Simulation summary

When Sc2InAl2 (space group P4/mbm) is calculated with r²SCAN, the interband ε$_{2}$ at 3 eV is 16 and the interband ε$_{2}$ at 5 eV is 10.

We ran r²SCAN on VFeAl (space group I4mm) and found that its interband ε$_{2}$ at 3 eV is 19 and its interband ε$_{2}$ at 5 eV is 7.3.

We ran r²SCAN on ScPd$_{6}$Au$_{5}$ (space group Immm) and found that its interband ε$_{2}$ at 0.5 eV is 90, its interband ε$_{2}$ at 0.75 eV is 38, its interband ε$_{2}$ at 1 eV is 30, its interband ε$_{2}$ at 1.25 eV is 26, its interband ε$_{2}$ at 1.5 eV is 23 and its interband ε$_{2}$ at 2 eV is 22.

We ran r²SCAN on Hf$_{5}$Al$_{2}$C$_{3}$ (space group R$\bar{3}$m) and found that its interband ε$_{2}$ at 0.5 eV is 34, its interband ε$_{2}$ at 0.75 eV is 27, its interband ε$_{2}$ at 1 eV is 18, its interband ε$_{2}$ at 1.25 eV is 19, its interband ε$_{2}$ at 1.5 eV is 16 and its interband ε$_{2}$ at 2 eV is 16.

We ran r²SCAN on C15 LaPt$_{2}$ (space group Fd$\bar{3}$m) and found that its interband ε$_{2}$ at 3 eV is 18 and its interband ε$_{2}$ at 5 eV is 9.7.

When Mg$_{8}$NiCu$_{2}$ (space group C2/m) is calculated with r²SCAN, the interband ε$_{2}$ at 0.5 eV is 108, the interband ε$_{2}$ at 0.75 eV is 47, the interband ε$_{2}$ at 1 eV is 27, the interband ε$_{2}$ at 1.25 eV is 24, the interband ε$_{2}$ at 1.5 eV is 26 and the interband ε$_{2}$ at 2 eV is 19.

We ran r²SCAN on Sc$_{2}$Pt$_{3}$Cu$_{2}$ (space group C2/m) and found that its interband ε$_{2}$ at 0.5 eV is 61, its interband ε$_{2}$ at 0.75 eV is 41, its interband ε$_{2}$ at 1 eV is 26, its interband ε$_{2}$ at 1.25 eV is 24, its interband ε$_{2}$ at 1.5 eV is 24 and its interband ε$_{2}$ at 2 eV is 17.

We ran r²SCAN on Sc$_{6}$PTe$_{3}$Se$_{2}$ (space group C2/m) and found that its interband ε$_{2}$ at 0.5 eV is 34, its interband ε$_{2}$ at 0.75 eV is 20, its interband ε$_{2}$ at 1 eV is 17, its interband ε$_{2}$ at 1.25 eV is 13, its interband ε$_{2}$ at 1.5 eV is 14 and its interband ε$_{2}$ at 2 eV is 6.5.

We ran r²SCAN on Y$_{4}$GeN$_{3}$ (space group P6$_{3}$/mmc) and found that its interband ε$_{2}$ at 0.5 eV is 26, its interband ε$_{2}$ at 0.75 eV is 24, its interband ε$_{2}$ at 1 eV is 25, its interband ε$_{2}$ at 1.25 eV is 19, its interband ε$_{2}$ at 1.5 eV is 14 and its interband ε$_{2}$ at 2 eV is 6.3.

When SrPd$_{2}$In (space group R$\bar{3}$m) is calculated with r²SCAN, the interband ε$_{2}$ at 3 eV is 6.0 and the interband ε$_{2}$ at 5 eV is 3.3.

We ran r²SCAN on MgIrPdZn (space group F$\bar{4}$3m) and found that its interband ε$_{2}$ at 0.5 eV is 23, its interband ε$_{2}$ at 0.75 eV is 31, its interband ε$_{2}$ at 1 eV is 31, its interband ε$_{2}$ at 1.25 eV is 28, its interband ε$_{2}$ at 1.5 eV is 22 and its interband ε$_{2}$ at 2 eV is 17.

We ran r²SCAN on TaZn$_{2}$ (space group Fd$\bar{3}$m) and found that its interband ε$_{2}$ at 3 eV is 15 and its interband ε$_{2}$ at 5 eV is 9.5.

When LaPd$_{5}$Ga$_{2}$ (space group Immm) is calculated with r²SCAN, the interband ε$_{2}$ at 3 eV is 11 and the interband ε$_{2}$ at 5 eV is 5.3.

We ran r2SCAN+rVV10 on Sn$_{3}$Se$_{2}$S (space group P$\bar{3}$m1) and found that its interband ε$_{2}$ at 0.5 eV is 20, its interband ε$_{2}$ at 0.75 eV is 17, its interband ε$_{2}$ at 1 eV is 19, its interband ε$_{2}$ at 1.25 eV is 23, its interband ε$_{2}$ at 1.5 eV is 26 and its interband ε$_{2}$ at 2 eV is 38.

When SrPdCd$_{2}$ (space group Cmcm) is calculated with r²SCAN, the interband ε$_{2}$ at 3 eV is 7.4 and the interband ε$_{2}$ at 5 eV is 2.0.

We ran r²SCAN on Hf$_{2}$ZrMn (space group P4/mmm) and found that its interband ε$_{2}$ at 3 eV is 12 and its interband ε$_{2}$ at 5 eV is 8.7.